First-principles data

Kr (Fm-3m); r²SCAN+D3(BJ); volume: 46.3 Å³ per atom
HfVPb3S10 (P3m1, #156), with the lattice vectors of HfVSn3S10; r²SCAN+D3(BJ); avg. NN distance rNN: 2.566 Å; mean distance between the lead site and the 6 closest atoms: 2.625 Å